DFT results

With HSE06 ΔSCF, we obtain for a Si atom (bonded to 1 H at 1.49 Å and 4 O at 1.67 to 1.75 Å; bonded to the added H; 3.5 Å into the amorphous SiO2 from the interface) at interstitial H (charge -1; 3.5 Å into the amorphous SiO2 from the interface) in a stack of nitrided SiO2/4H-SiC(11-20) (remark: atoms' shifts narrowly missed their lab check; one small model of the interface; the frozen core made Si's shifts 12% too large in test molecules) a Si 2p BE shift vs. the same atom without the defect of -2.29 eV.
Calculations on gaseous Gd(thd)3(bipy) (from the P-1 crystal, 2 f.u. per primitive cell, hypothetical, assumed isostructural with the Dy analogue) with rev-vdW-DF2 yield a dipole moment μ of 6.35 D, a lowest harmonic frequency of 14 1/cm, an average Gd-O bond distance of 2.330 Å and an average Gd-N bond distance of 2.594 Å.